Calculated properties

crystal, symmetry, system, theory, remark, result
SrAuBi, F-43m, -, LDA, -, density of states within about 0.4 eV of the Fermi level 0.168 states/eV per atom
Sr3Zn8Ga3, P-1, "neutral V_Zn (9-fold site), simulation box of 28 atoms", r²SCAN+rVV10, -, density of states within about 0.4 eV of the Fermi level 0.380 states/eV per atom
Sc6Sn2O, P-3m1, "neutral Sc-on-Sn antisite, 27-atom cell", r²SCAN, -, density of states within about 0.4 eV of the Fermi level 0.998 states/eV per atom
cubic inverse perovskite Ba3SnN, -, "In_Sn, 1/8 substitution", r²SCAN, -, density of states within about 0.4 eV of the Fermi level 1.143 states/eV per atom
TiNi12Sb3, P4/mmm, -, PBEsol, -, density of states within about 0.4 eV of the Fermi level 0.669 states/eV per atom; shear modulus (Hill average) 79.80 GPa; Young's modulus (Hill average) 211.1 GPa; elastic constant C11 291.0 GPa; elastic constant C12 147.4 GPa; elastic constant C13 158.4 GPa
LaAg2Zn10, P-1, "neutral Zn vacancy (next to 2 Ag, 1 La and 11 Zn), 26-atom cell", v2-sregTM, doubtful, density of states within about 0.4 eV of the Fermi level 0.393 states/eV per atom
Hf4SSe6Te, P3m1, -, LDA, -, density of states within about 0.4 eV of the Fermi level 0.155 states/eV per atom
SrMnGa2Ge, P2/m, "Al substituting for Ga, 1 in 12", r²SCAN+rVV10, -, density of states within about 0.4 eV of the Fermi level 0.402 states/eV per atom; spin polarisation near the Fermi level 14.82 %; net spin moment of the cell 11.01 μB; largest spin moment on one atom 2.247 μB
Cu2SnTe3, Imm2, "Hg_Cu, 1/10 substitution", LDA, -, density of states within about 0.4 eV of the Fermi level 0.319 states/eV per atom
MgScGa, P31m, "neutral V_Sc, simulation box of 27 atoms", HSE06, -, density of states within about 0.4 eV of the Fermi level 0.362 states/eV per atom
Pd6Bi5AsSb2, P1, close pair, HSE06, -, density of states within about 0.4 eV of the Fermi level 0.367 states/eV per atom
MgNiSi3, C2/m, "Pt_Ni, 1/10 substitution", HSE06, -, density of states within about 0.4 eV of the Fermi level 0.197 states/eV per atom
ThSi2-type YSi2, I41/amd, "Lu substituting for Y, 1 in 10", PBEsol, -, density of states within about 0.4 eV of the Fermi level 0.410 states/eV per atom
ε-Co3N, -, "Se_N, 1/6 substitution", HISS, doubtful: the cell isn't fully relaxed, density of states within about 0.4 eV of the Fermi level 0.040 states/eV per atom; spin polarisation near the Fermi level -44.11 %; net spin moment of the cell 35 μB; largest spin moment on one atom 2.339 μB
Mg12B23C, R32, two widely spaced dopants, HSE06, -, density of states within about 0.4 eV of the Fermi level 0.171 states/eV per atom
ScPt2Zn, I-4m2, "neutral Pt-on-Sc antisite, 36-atom cell", r²SCAN, -, density of states within about 0.4 eV of the Fermi level 0.388 states/eV per atom
TiAu4Zn3, P4/mmm, -, optB86b-vdW, -, density of states within about 0.4 eV of the Fermi level 0.512 states/eV per atom
TiNi2Al3, P4/mmm, -, optB88-vdW, -, density of states within about 0.4 eV of the Fermi level 0.553 states/eV per atom
Ta5Si3N, P63/mcm, "neutral V_Ta (8-fold site), simulation box of 36 atoms", r²SCAN, -, density of states within about 0.4 eV of the Fermi level 0.372 states/eV per atom
Ba2GaBi5, I4mm, "Al_Ga, 1/4 substitution", HSE06, doubtful, density of states within about 0.4 eV of the Fermi level 0.439 states/eV per atom
Ti2TaSi6, C222, "Nb substituting for Ta, 1 in 4", HSE06, -, density of states within about 0.4 eV of the Fermi level 0.241 states/eV per atom
SrFeRhAs2, I-4m2, "Sn_As, 25% Sn-doped", optB88-vdW, -, density of states within about 0.4 eV of the Fermi level 0.674 states/eV per atom
Y2Ir4GaGe3, P-4m2, "neutral V_Ir (site 3 of 3), simulation box of 30 atoms", SG4, -, density of states within about 0.4 eV of the Fermi level 0.482 states/eV per atom
PdIn, P6/mmm, "Cd_In (site 2 of 2), 1/18 substitution", HSE06, -, density of states within about 0.4 eV of the Fermi level 0.340 states/eV per atom